Computed values

Co4Ga3Ge (R3) was studied in r2SCAN, where its density equals 8.83 g/cm³, its energy above competing phases equals 49 meV/atom, its cohesive energy equals 4.01 eV/atom and its states at Fermi level equals 0.77 per eV per atom.